First-principles data

rSCAN predicts that a 2D slab of SnSSe has an ionization potential of 6.69 eV.

HISS gives a sheet of Mg2MnI6 an ionization potential of 7.28 eV.

HISS predicts that Ca2CdSbBi(100) surface in Cmc21, orthorhombic (9.3 Å film) has an ionization potential of 4.25 eV.

WC gives Te substituting for Se (site 1 of 2) in a sheet of Ge4SSe3 (16.7% Te) an ionization potential of 4.29 eV.

HSE06 gives BaSnF6(001) surface in Fm-3m, cubic (4.5 Å film) an ionization potential of 10.06 eV.

r2SCAN predicts that Cs2AgAuTe2(11-20) surface in P-6m2, hexagonal (7.1 Å film) has an ionization potential of 4.26 eV.

r²SCAN+D3(BJ)-ATM predicts that ordered Rb0.4Na0.6Br(010) surface in C2/m, monoclinic (8.9 Å film) has an ionization potential of 5.71 eV.

HSE06 predicts that La2FeSnO6(11-20) surface in R-3, rhombohedral (11.6 Å film) (remark: not the ground state; doubtful) has an ionization potential of 5.72 eV.

r2SCAN gives the (110) surface of Rb2KOCl in Cmcm (7.9 Å film) an ionization potential of 1.77 eV.

HSE12s gives TaTi2O6(11-20) surface in P-31m, trigonal (5.0 Å film) (remark: doubtful: this k-mesh is coarse for a metal) an ionization potential of 5.61 eV.

PBEsol predicts that the (11-20) surface of SnGe4S2Se3 in R3m (3.9 Å film) has an ionization potential of 4.92 eV.

PBEsol+D3 predicts that a 2D slab of Bi2Sb3GaTe9 in Cm, monoclinic (1 layer) (remark: doubtful) has an ionization potential of 4.87 eV.

HSE12 predicts that baddeleyite-type HfO2(110) surface (3.6 Å film) has an ionization potential of 7.88 eV.

HSE06 predicts that the (100) surface of PuOCl in P4/nmm (3.9 Å film) has an ionization potential of 5.25 eV.

HSE06 predicts that CdHg2Zn2Te5(010) surface in R3m, rhombohedral (6.7 Å film) has an ionization potential of 5.58 eV.

r²SCAN+rVV10 gives a sheet of CrPO5 an ionization potential of 7.64 eV.

HISS predicts that Ag2AuGaF6(010) surface in C2/m, monoclinic (4.3 Å film) has an ionization potential of 7.75 eV.

HSE12 predicts that the (100) surface of Y2Se2Te in Immm (8.4 Å film) has an ionization potential of 5.18 eV.

r2SCAN predicts that GaTaO4(010) surface in Pbcn, orthorhombic (17.4 Å film) has an ionization potential of 7.28 eV.

OFR2 predicts that a sheet of MgWO4 in C2/c (1 layer) has an ionization potential of 8.16 eV.

HSE06 gives In3NAsSb(010) surface in Cm, monoclinic (6.1 Å film) an ionization potential of 5.29 eV.

r2SCAN gives ZnSnBi2(110) surface in I-42d, tetragonal (9.1 Å film) an ionization potential of 4.31 eV.

HSE06+D3(BJ) predicts that a sheet of CuS2C2O6F6 in P-1 (1 layer) has an ionization potential of 8.55 eV.

PBEsol gives the (110) surface of Cd2OSe in I-42d (5.9 Å film) an ionization potential of 5.59 eV.